First-principles data

formula, space group, theory, result
C16H20BrN, P2_1, r2SCAN+rVV10, electron density of states mass 6.6 m_e; effective density of conduction states at 300 K 4.2e+20 per cm³; distance to the next conduction band 0.00 eV; hole mass 17 m_e; hole density of states mass 13 m_e; effective density of valence states at 300 K 1.2e+21 per cm³
EuC2 (europium dicarbide), I4/mmm, r²SCAN, reflectance (450 nm) 8 %; reflectance (550 nm) 11 %; reflectance (633 nm) 22 %; reflectance (650 nm) 24 %